First-principles data

Formula  Space group  Case  Theory  Remark  Result
the reaction NH3* + Cl* → NH2* + HCl* on Si-terminated MnP-type RhSi(011) (axes b < a < c)  -  -  harmonic transition-state theory on rev-vdW-DF2  this method missed its lab check on barriers; a lower minimum lies just before the saddle  log10 of the forward rate constant in s⁻¹ (200 °C, per site at unit coverages) 1.5; log10 of the forward rate constant in s⁻¹ (300 °C, per site at unit coverages) 3.7; log10 of the forward rate constant in s⁻¹ (400 °C, per site at unit coverages) 5.2
cubic IrAl  Pm-3m, cubic  unsupported (111) film with a thickness of 0.43 nm, made, 5 atomic planes, top and bottom surfaces terminated by aluminum  PBEsol + non-self-consistent spin-orbit coupling on rescaled r²SCAN geometries  -  density of states at the Fermi level 0.990 states/(eV atom)
acetylacetone (enol) adsorbed on aminated monoclinic HfO2(001), with 3.8 bridging NH2 and 3.8 bridging OH per nm²  -  molecularly adsorbed at 0.95 per nm²  rev-vdW-DF2//r²SCAN+rVV10  not checked against measurements; the surface is metastable, as it has a lower form; at best metastable, as a reacted form is lower in r2SCAN+rVV10  adsorption energy (negative if bound) -0.57 eV
an isolated pair of neutral C and Co atoms  -  lowest electronic state found, relative to the separate atoms  scalar-relativistic LDA  not checked against measurements  interaction energy (0.35 Å apart) 913.6 eV; interaction energy (0.4 Å apart) 652.1 eV; interaction energy (0.45 Å apart) 471.3 eV; interaction energy (0.5 Å apart) 340.2 eV; interaction energy (0.6 Å apart) 174.1 eV; interaction energy (0.7 Å apart) 88.20 eV
SrTiO3 (perovskite, 8 f.u. cell, 4 Ba in place of Sr)  -  one quasi-random cell, (001) film clamped to the lattice of SrVO3, space group P42mc  DD-PBE0 on r²SCAN+rVV10 geometries  not checked against measurements; for one orientation of the dopants  calculated band gap 3.5 eV
CuAl2  I4/mcm  free-standing 1.84 nm thick (110) film, 17 atomic layers, both faces Al-terminated and cut 1.35 Å above the next Al layer, with 4.9 O atoms/nm² adsorbed in an ordered layer on the top face, 300 K, current along [001]  RPBE on rescaled r²SCAN geometries  not checked against measurements  ballistic conductance per width 14.3 G₀/nm; ballistic conductance per cross-sectional area 0.591 ×10¹⁵ S/m²; ratio to the bulk's ballistic conductance per area 0.524; ratio to the bulk's conductivity (at the same constant relaxation time) 0.330; ratio to the clean film's ballistic conductance (along the same crystal direction) 0.683
amorphous Si4O5N2 network  -  reaction Si-O + NH3 → Si-NH2 + H-O of one molecule with one Si-O bond, in the activated complex formed at one typical bond 1.61 Å long, with 3 O and 1 N around the attacked silicon and 2 Si around the outgoing oxygen at 149° to the bond  r²SCAN+rVV10  a learned potential made the glass  Bader charge of the attacked Si 3.19 e; Bader charge of the leaving O -1.50 e; Bader charge of the molecule's N -1.57 e; Bader charge of the transferred H 0.66 e
V_O defect in the TiN(001)–a-Al2O3–TiN(001) sandwich  -  3-fold Al-coordinated site in a-Al2O3, 7.1 Å from the electrode's outermost plane at interface 1, 8.6×10¹³ cm⁻²  DFT-r2SCAN  one site in one model; another charge is nearly as low  charge state at the electrode's Fermi level 0.00 e; number of Bader electrons that the electrode gains from the defect -0.09; shortest distance across the vacancy, Al-Al 3.32 Å
Mo at the Ru(0001)/β-Si3N4(0001) coincidence interface  -  interfacial solute density of one atom per 1.58 nm², 25:3 surface cells in coincidence at 30°, Si3N4 side strained by 2.6% and 2.6%  DFT-r2SCAN  not checked against measurements; an idealized interface, with no sites tried inside the Si3N4  segregation energy from a substitutional site in bulk Ru (negative if bound) (most stable site) -0.53 eV
neutral Li atom interacting with a neutral Zr atom in vacuum  -  lowest potential curve found, separated-atom asymptote set to zero  scalar-relativistic MP2  not checked against measurements  interaction energy (1.4 Å apart) 6.145 eV; interaction energy (1.5 Å apart) 4.118 eV; interaction energy (1.6 Å apart) 2.959 eV; interaction energy (1.8 Å apart) 1.629 eV; interaction energy (2 Å apart) 0.720 eV; interaction energy (2.2 Å apart) 0.114 eV
O interstitial near the amorphous SiO2/amorphous InGaZnO4 interface  -  distance to interface 2 = 3.0 Å, in a-InGaZnO4, local coordination 1 In + 1 O at q = +1, 3 In at q = -2  TASK  one site in one model; a metastable level in HSE06; the glass itself may hold the carrier; not converged with the cell's size; its depth differs with its charge; the same calculation in HSE06 missed its lab check  transition level above valence band of amorphous InGaZnO4 (-1/-2) 0.67 eV
the reaction Si(CH3)3(OC(CF3)(CHC(CF3)(O)))* → Si(CH3)2(OC(CF3)(CHC(CF3)(O)))* + CH3* on Ru(0001)  -  -  harmonic transition-state theory on RPBE//rev-vdW-DF2  the reactant is unbound in this method, so this means little  log10 of the forward rate constant in s⁻¹ (200 °C) 1.1; log10 of the forward rate constant in s⁻¹ (300 °C) 3.0; log10 of the forward rate constant in s⁻¹ (400 °C) 4.4
β-Si3N4(0001) slab capped with 6.0 NH2/nm² and 6.0 NH/nm²  -  etch step (*N)2SiF2 + HF(g) + MeOH(g) → (*N)SiF3 + *NH + CH3OH(g) (HF breaking the Si-N back bond, with MeOH as the proton's relay; once the site has reacted with 1 HF; the site also has a dative bond to *NH2), supercell cross-section 1.50 nm²  RPBE//r²SCAN+rVV10  r2SCAN+rVV10 missed its lab check on barriers; a lower path may exist  transition-state energy (relative to the separated reactants) 1.06 eV; reverse barrier (from the adsorbed products) 0.77 eV
InGaZnO4  P2/m  N on O's site, Ga and Zn ordered in rows, charge +1, spin 1, on the O site with 2 Ga and 2 Zn at a mean 1.99 Å, about Cs symmetry, nucleus: In with 6 O at 2.14 to 2.21 Å, 4.59 Å from the atom with the most spin, mean of 2 alike  PBEsol on HSE06 geometries  this charge is never the stable one; the isotropic part lacks core polarization  isotropic ¹¹⁵In hyperfine coupling a -10.8 MHz; axial ¹¹⁵In hyperfine coupling b (A∥ = a + 2b) 0.76 MHz
perovskite-type LaAlO3  -  (110) film, +2% epitaxial strain, C2/c structure, pseudocubic cell with a ≤ b  PBEsol on r²SCAN+rVV10 geometries  this method missed its lab check  optical permittivity along a 4.77; optical permittivity along b 4.77; optical permittivity along c 4.84
gaseous Cu(OH)(Me-amd)  -  name: (N,N'-dimethylacetamidinato)(hydroxo)copper  r²SCAN-D4//ωB97X-D3(BJ)  not checked against measurements  vertical ionization energy 7.40 eV; anion vertical detachment energy (the anion is rearranged) 2.39 eV
α-Al2O3  R-3c  B on O's site  DFT-r2SCAN  -  unpaired electrons (charge -2) 1; unpaired electrons (charge -3) 0.0; local moment on the B atom (charge +2, in its PAW sphere) 0.35 μB; local moment on the B atom (charge 0, in its PAW sphere) 0.36 μB; local moment on the B atom (charge -2, in its PAW sphere) 0.32 μB
Cl-terminated Si0.5Ge0.5(100)-(2×1) with one Cl per dimer atom  -  etch step (*Ge)(*Si)GeCl2 + Cl2(g) → (*Ge)GeCl3 + *SiCl (Cl2 breaking the Ge-Si back bond; once the site has reacted with 1 Cl2), at the Ge that starts bonded to Cl at 2.18, Cl at 2.27, Si at 2.44 and Ge at 2.52 Å, whose 2.44 Å bond breaks, 1.22 nm² cell  r²SCAN+rVV10  includes the strain of a crowded layer; one random arrangement of the alloy  length of the new Ge-Cl bond in the product 2.17 Å; length of the new Si-Cl bond in the product 2.10 Å
(101)-oriented alpha-cristobalite SiO2 with 4.9 surface NH2 sites per nm²  -  band of the rock of CH3 bonded to N (mixed with the rock of CH3 bonded to C; the higher in wavenumber of 2 such; 2 modes per cell) at the reacting site after the step N-H* + Hf(NEtMe)4 → N-Hf(NEtMe)3* + HNEtMe, supercell cross-section 1.6 nm²  r²SCAN+rVV10  one of several forms of this termination; the product may have lower forms  share of the named motion in the band 38 %
gaseous Ti(NEtMe)2  -  name: bis(ethylmethylamido)titanium  ωB97M-V//ωB97X-D3(BJ)  -  change in the cation's energy on relaxing from the neutral's geometry (the cation is rearranged) -0.54 eV
adsorbed Mo monomer on fully Cl-capped Si(111) (one Cl per topmost Si)  -  -  rev-vdW-DF2  the same calculation in r2SCAN+rVV10 missed its lab check on barriers; it has partly or wholly broken a bond of the surface; assumes that the spin changes freely along the path  hopping diffusion barrier in the easiest direction 1.074 eV
aqueous conversion of [Ca(SO4)(H2O)5] (distorted pentagonal bipyramidal, singlet, ligand bound by 2 sulfuryl O) to [Ca(SO4)(H2O)6] (capped trigonal prismatic, singlet, ligand bound by 1 sulfuryl O)  -  balanced by liquid water; ligand, in any protonation state: sulfate  ωB97M-V/SMD//B3LYP-D4 with no outer waters  not checked against measurements  standard Gibbs energy change at 25 °C 7.7 kJ/mol
hexagonal PdBi  P6_3/mmc, hexagonal  -  DFT-r2SCAN  not checked against measurements  Fermi surface area summed over both spins 29.2 Å⁻²; mean Fermi velocity 10.6 ×10⁵ m/s; density of states at the Fermi level 0.412 states/(eV atom)
clean CoSi2(111) with the surface stacking sequence Si/Co/Si  -  surface Si atom (bonded to 3 Co and Si, and to N of the adsorbate; 0.1 Å above the adsorbate-free surface's top heavy atom) beside intact adsorbed N2O, adsorbed at an areal density of 0.91/nm²  PBEsol ΔSCF on r²SCAN+rVV10 geometries  its lab check passed, but had no case like this; at best metastable, as a reacted form is lower  core-level Si 2p3/2 binding energy (from the Fermi level, calibrated to one measured line) 99.69 eV; core-level Si 2p3/2 binding-energy shift (relative to the substrate's own line) 0.11 eV
electron-attachment-induced cleavage of vapor-phase WO2S into neutral WO2 and the atomic sulfur anion  -  -  r²SCAN-D4//ωB97X-D3(BJ)  not checked against measurements  thermochemical threshold energy at 0 K 2.51 eV
Rh(211) surface reaction Cp + O → cyclo[CCHCHCHCH] + OH (all species adsorbed)  -  -  RPBE//rev-vdW-DF2  -  activation barrier from the separately adsorbed reactants 1.58 eV
gas-phase reaction SiF4(py) → SiF4 + pyridine  -  py: pyridine  a collision-limit estimate on ωB97M(2)//PBE0-D3(BJ)  not checked against measurements; at the collision or kT/h limit  log10 of an upper bound on the high-pressure rate constant in s⁻¹ (200 °C) 13.0
the aqueous cleavage of the Si-N bond of Si(NH2)2F-NHSiH3 (a cluster model of silicon nitride) by H3PO4  -  no further explicit waters, etchant at 1 mol/L, associative path  PBE0-D3(BJ)/SMD//B3LYP-D4  this method missed its lab check; the change with temperature is unreliable; probably overstates the barrier, as another protonated group would leave first; ωB97M-V's Si-N barriers are far below those from measured etch rates  log10 of the Eyring rate per bond in s⁻¹ (80 °C, 1 mol/L of etchant) 4.9; log10 of the Eyring rate per bond in s⁻¹ (160 °C, 1 mol/L of etchant) 6.5
N(CH3)3 transfer from adsorbed AlH2(N(CH3)3) to the Al-terminated Al3Ti(110) surface (leaving adsorbed AlH2)  -  -  RPBE//rev-vdW-DF2  -  activation barrier from the adsorbed reactant 0.49 eV
Si3Ge (P-4m2) doped to a level of 3.8×10²⁰/cm³ by replacing 3.12% of its Ge with P  -  ordered alloy phase, periodic dopants in the neutral charge state, undoped r2SCAN lattice vectors, spin-orbit effects omitted  DFT-r2SCAN  the same calculation in HSE06 missed its lab check; the sampled k-points may miss some valleys  optical effective mass (undoped host with as many electrons in jellium) 0.432 m_e; unscreened plasma energy (undoped host with as many electrons in jellium) 1.10 eV
neutral Rb atom interacting with a neutral Sr atom in vacuum  -  unrestricted formalism, lowest electronic state obtained  scalar-relativistic r²SCAN  -  expectation value of S² (2.2 Å apart) 0.84; expectation value of S² (2.4 Å apart) 0.88; expectation value of S² (2.6 Å apart) 0.91; expectation value of S² (2.8 Å apart) 0.92; expectation value of S² (3 Å apart) 0.93; expectation value of S² (3.25 Å apart) 0.94
gas-phase reaction B(NH2)2(NMe2) → B(NH2)2 + NMe2  -  -  r²SCAN-D4//PBE0-D3(BJ)  not checked against measurements  bond dissociation enthalpy at 298 K 427.3 kJ/mol